wurtzite-structure GaN with an overall cation-site Sc fraction of 41.7% and the dopants filling adjacent cation layers along c in turn (Ga28Sc20N48 supercell, zero stress, monodomain) was studied in r2SCAN+rVV10 (remark: not checked against measurements), where its piezoelectric constant e33 equals 1.10 C/m2, its piezoelectric constant e31 equals -0.38 C/m2, its piezoelectric constant e15 equals -0.33 C/m2 and its e31,eff of a substrate-clamped thin film equals -0.88 C/m2.

Within r2SCAN+rVV10, wz-AlN:Sc (25 at.% of cations) with Sc in unbroken [0001] columns (Al36Sc12N48 supercell, zero stress, monodomain) is found to have a piezoelectric constant e33 of 2.21 C/m2, a piezoelectric constant e31 of -0.72 C/m2, a piezoelectric constant e15 of -0.28 C/m2 and an e31,eff of a substrate-clamped thin film of -1.79 C/m2.

wz-GaN with a cation-site Y concentration of 33.3% (σ = 0, monodomain, single SQS configuration, Ga32Y16N48) was studied in DFT-r2SCAN (remark: not checked against measurements), where its piezoelectric constant e33 equals 1.81 C/m2, its piezoelectric constant e31 equals -0.67 C/m2, its piezoelectric constant e15 equals -0.35 C/m2 and its e31,eff of a substrate-clamped thin film equals -1.64 C/m2.

Within r2SCAN+rVV10, wz-AlN with a cation-site La concentration of 16.7% ((0001) layer biaxially strained by -2%, one quasi-random Al40La8N48 structure, one polar domain) (remark: not checked against measurements) is found to have a piezoelectric constant e33 of 0.88 C/m2, a piezoelectric constant e31 of -0.70 C/m2, a piezoelectric constant e15 of -0.71 C/m2 and an e31,eff of a substrate-clamped thin film of -0.99 C/m2.

Within r2SCAN+rVV10, wurtzite AlN with Lu on 33.3% of the cation sites ((0001) film at -1% biaxial strain, one quasi-random Al32Lu16N48 cell, single domain) (remark: not checked against measurements) is found to have a piezoelectric constant e33 of 1.88 C/m2, a piezoelectric constant e31 of -0.74 C/m2, a piezoelectric constant e15 of -0.39 C/m2 and an e31,eff of a substrate-clamped thin film of -1.73 C/m2.

Within DFT (LDA), wurtzite Al0.67Sc0.33N with Ge on 18.8% of the cation sites and compensating vacancies on 6.25% of the cation sites (stress-free, one quasi-random Al20Sc16Ge9N48 cell, single domain) (remark: not checked against measurements) is found to have a piezoelectric constant e33 of 2.69 C/m2, a piezoelectric constant e31 of -0.57 C/m2, a piezoelectric constant e15 of -0.24 C/m2 and an e31,eff of a substrate-clamped thin film of -2.24 C/m2.

Within r2SCAN+rVV10, Zn/Ti co-substituted wurtzite Al0.75Sc0.25N with cation-site fractions of 8.33% Zn and 8.33% Ti (σ = 0, monodomain, single SQS configuration, Al28Sc12Ti4Zn4N48) (remark: not checked against measurements) is found to have a piezoelectric constant e33 of 2.40 C/m2, a piezoelectric constant e31 of -0.66 C/m2, a piezoelectric constant e15 of -0.24 C/m2 and an e31,eff of a substrate-clamped thin film of -2.12 C/m2.

Within DFT-PBEsol, polar orthorhombic (Pca21) Hf0.75Zr0.25O2 with uncompensated vacancies on 4.69% of the O sites (stress-free, one quasi-random Hf24Zr8O61 cell, single domain, axis 1 the long one and 3 along the polarization as counted from fluorite) (remark: not checked against measurements) is found to have a piezoelectric constant e33 of -1.67 C/m2, a piezoelectric constant e31 of -1.23 C/m2, a piezoelectric constant e32 of -1.39 C/m2, a piezoelectric constant e15 of -0.17 C/m2 and a piezoelectric constant e24 of 0.68 C/m2.

Within DFT-r2SCAN, aluminum-doped ZrO2 in the polar Pca2_1 phase, Al on 18.8% of cation sites with compensating V_O on 4.69% of O sites (zero external stress, one Zr26Al6O61 SQS supercell, one domain, index 1 for the long axis and 3 for the polar axis, pointing along P relative to fluorite) (remark: not checked against measurements; the polar phase is strongly distorted; functionals disagree widely) is found to have a piezoelectric constant e33 of -0.55 C/m2.

Within DFT-PBEsol, polar orthorhombic (Pca21) Hf0.5Zr0.5O2 with Ti on 6.25% of the cation sites ((001) film at 0% biaxial strain, one quasi-random Hf15Zr15Ti2O64 cell, single domain, axis 1 the long one and 3 along the polarization as counted from fluorite) (remark: not checked against measurements) is found to have a piezoelectric constant e33 of -1.69 C/m2, a piezoelectric constant e31 of -2.30 C/m2, a piezoelectric constant e32 of -1.96 C/m2, a piezoelectric constant e15 of -0.43 C/m2 and a piezoelectric constant e24 of 0.73 C/m2.

Within DFT-PBEsol, ZrO2:(Al,Ta) in the polar Pca2₁ phase, on 6.25% and 6.25% of cation sites respectively (Zr28Al2Ta2O64 SQS (one configuration), (001) film, in-plane strain 0% biaxial, single domain, long axis labelled 1, polarization axis labelled 3 with its sense taken from the fluorite parent) (remark: not checked against measurements) is found to have a piezoelectric constant e33 of -1.67 C/m2, a piezoelectric constant e31 of -2.23 C/m2, a piezoelectric constant e32 of -2.01 C/m2, a piezoelectric constant e15 of -0.36 C/m2 and a piezoelectric constant e24 of 0.86 C/m2.

Zr-doped o-HfO2 (Pca2₁) at 75% of the cation sites, with the dopants layered in successive adjacent cation planes perpendicular to b (zero stress, Zr24Hf8O64 supercell, single domain, axis 1 ∥ long axis, axis 3 ∥ P (fluorite reference)) was studied in DFT-PBEsol (remark: not checked against measurements), where its piezoelectric constant e33 equals -1.51 C/m2, its piezoelectric constant e31 equals -1.56 C/m2, its piezoelectric constant e32 equals -1.69 C/m2, its piezoelectric constant e15 equals -0.25 C/m2 and its piezoelectric constant e24 equals 0.75 C/m2.